According to r2SCAN, an In atom (bonded to 5 O; 3.28 Å from the defect) at interstitial H (charge -1; as a hydroxyl; nearest metals Ga at 2.5 Å, In at 2.6 Å, Zn at 2.8 Å, Zn at 2.9 Å and In at 3.1 Å) in amorphous InGaZnO4 (remark: such values missed their lab check, which had only other elements; a learned potential made the glass; it may ionize in a larger cell; metals trap two of the electrons, and in HSE06 such forms are almost never as stable as charge +1; the sign means little, as η is near 1) has a QCC C_Q for In-115 of -167 MHz and an electric field gradient asymmetry parameter of 0.96.